{"compound": "amorphous HfO₂ surface at a coverage of 6.7 F atoms per nm²", "system": "surface Hf atom (bonded to 5 O and F, and to N of the adsorbate; 3.3 Å below the adsorbate-free surface's top heavy atom) beside intact adsorbed HfCp(NMe2)3, 0.84 nm⁻² coverage", "method": "r²SCAN ΔSCF on r²SCAN+rVV10 geometries", "remark": "its lab check passed, but had no case like this; one small patch, and a learned potential made the glass; the surface is metastable, as it has a lower form; its calibration, in a metal, may not carry over; less sure for a transition metal in a compound", "binding energy Eb of the hafnium 4f7/2 level with respect to the vacuum level of the surface without adsorbates (calibrated to one measured line) [eV]": 22.25}